LuSbO3 (Pnma) by r2SCAN+rVV10 => formation energy -2.6 eV/atom